Simulation summary

formula & space group & system & theory & remark & result \\
\hline
Al(CH3)3(ads) on RhAl(110) with Al/Rh termination & - & - & RPBE//rev-vdW-DF2 & the same calculation in rev-vdW-DF2 missed its lab check & surface binding energy of the adsorbate, E_b (negative if bound) -0.42 eV; E_form (ref. Al(s), CH4(g), H2(g)) 1.68 eV \\
low-density amorphous InGaZnO4 (4.75 g/cm³) & - & Zn atom (bonded to 4 O at 1.90 to 2.10 Å), melt-quench model no. 6, without defects & r2SCAN with semicore states & such values missed their lab check; a learned potential made the glass & electric quadrupole interaction constant C_Q(⁶⁷Zn) 28.2 MHz \\
WSi2 (tungsten disilicide) & I4/mmm & mode I cleavage on (112), C11b phase & r2SCAN & this method missed its lab check; leaves out plastic flow and lattice trapping & ideally brittle (Griffith) mode I toughness, minimised over crack front orientation 1.57 MPa m^0.5; ideally brittle (Griffith) mode I toughness, maximised over crack front orientation 1.62 MPa m^0.5 \\
amorphous SiO2 surface with an OH density of 4.1 nm⁻² & - & full inhibitor layer of trichloro(propyl)silane (bound by Si(nPr)Cl3 + H* → SiC3H7Cl2* + HCl), in-plane cell area 1.45 nm², areal density of 2.8 molecules/nm² & optB88-vdW//r2SCAN+rVV10 & r2SCAN+rVV10 missed its lab check on layers' densities and losses; one patch of a glass that a learned potential made; the slab has a lower form; this layer may not form & total reaction energy of the layer divided by its number of molecules -0.67 eV; reaction energy for refilling the vacancy left by the most weakly bound molecule -0.61 eV \\
gaseous CH2CHI & - & 10 Pa in 100 Pa N2 & unimolecular rate theory on ωB97M-V//PBE0-D3(BJ) & this method missed its lab check on main-group rates; faster routes may be missing & log10 of the upper limit to the total single-step unimolecular decomposition rate in s⁻¹ at 100 °C -21.9; log10 of the upper limit to the total single-step unimolecular decomposition rate in s⁻¹ at 200 °C -14.4; log10 of the upper limit to the total single-step unimolecular decomposition rate in s⁻¹ at 300 °C -9.6; log10 of the upper limit to the total single-step unimolecular decomposition rate in s⁻¹ at 400 °C -6.3; temperature at which the upper bound on the total single-step unimolecular decomposition rate constant reaches 0.01 s⁻¹ 600 °C \\
AlH3(N(CH3)3) adsorbed on Cu(111) & - & - & optB88-vdW//rev-vdW-DF2 & the same calculation in rev-vdW-DF2 missed its lab check & surface binding energy of the adsorbate, E_b (negative if bound) -1.51 eV; formation energy w.r.t. Al(s) + CH4(g) + NH3(g) + H2(g) 0.87 eV \\
Si(100)-(2×1), with one Cl on each dimer atom & - & etch step (*Ge)SiCl3 + Cl(g) → *Ge• + SiCl4(g) (Cl• breaking the last Si-Ge back bond, from the Si side; once the site has reacted with 2 Cl2; Ge in place of two of the site's Si neighbours), 1.18 nm² cell & transition-state theory on HSE06-D3(BJ)//r2SCAN+rVV10 & this method missed its lab check on barriers; includes the strain of a crowded layer; semilocal DFT tends to lower or remove radicals' barriers; without the halogen atom's spin-orbit coupling & log10 of the rate of passing over the activation barrier in s⁻¹ per available site, gas reactant at 1 Torr, 25 °C -0.8; log10 of the rate of passing over the activation barrier in s⁻¹ per available site, gas reactant at 1 Torr, 250 °C 1.5; log10 of the rate of passing over the activation barrier in s⁻¹ per available site, gas reactant at 1 Torr, 600 °C 2.8 \\
gaseous MoOCl(NMe2) & - & name: chloro(dimethylamido)oxomolybdenum & ωB97M-V//ωB97X-D3(BJ) & not checked against measurements; a ground state's spin is unsure & vertical ionization energy 7.90 eV; IE_ad 7.49 eV; vertical first electron affinity 1.21 eV; adiabatic electron affinity EA_ad 1.45 eV \\
surface reaction AlI4_ads → AlI3_ads + I_ads on Al3Sc(111), Al/Sc termination & - & - & harmonic transition-state theory on rev-vdW-DF2 & this method missed its lab check on barriers; further bonds break past the saddle & log10 k_fwd (s⁻¹) at 200 °C 10.6; log10 k_fwd (s⁻¹) at 300 °C 11.0; log10 k_fwd (s⁻¹) at 400 °C 11.2; log10 of the reverse rate constant in s⁻¹ at 300 °C, per site at unit coverages 1.3 \\
amorphous In-Ga-Zn oxide (In:Ga:Zn = 2:1:1) & - & O atom (bonded to 3 In; 3.02 Å from the defect) at an O vacancy (charge 0; the missing O was bonded to 1 In, 1 Ga and 1 Zn; nearest metals Ga at 1.4 Å, In at 1.8 Å, Zn at 2.0 Å, In at 3.6 Å and In at 3.8 Å) & LAK on r2SCAN geometries & such values missed their lab check; a learned potential made the glass & oxygen-17 quadrupolar coupling C_Q 4.57 MHz \\
reaction RuCp(CO)* → Ru(Cp)* + CO* on Ru(0001) & - & - & harmonic transition-state theory on RPBE//rev-vdW-DF2 & - & log10 k_fwd (s⁻¹) at 200 °C 11.6; log10 k_fwd (s⁻¹) at 300 °C 11.9; log10 k_fwd (s⁻¹) at 400 °C 12.1; log10 of the reverse rate constant in s⁻¹ at 300 °C, per site at unit coverages 8.1 \\
hydroxylated monoclinic HfO2(-111), with 2.3 terminal OH and 2.3 bridging OH per nm² & - & band of the bend of OH bonded to two Hf (the lower in wavenumber of 2 such; one mode per cell) at the reacting site before the step O-H* + SiMe2(NMe2)2 → O-SiMe2(NMe2)* + HNMe2, 1.3 nm² cell & rev-vdW-DF2 & not checked against measurements & out-of-plane IR intensity per cell 29 km/mol \\